Calculated properties

Task: estimate the DFT-r2SCAN result for Ba2Rh4Si5 in Cmcm.
Answer: DOS at the Fermi level 0.18 per eV per atom

Task: estimate the DFT-r2SCAN result for orthorhombic In2SnTeO8 in Cmmm, No. 65.
Answer: volume 12 A^3/atom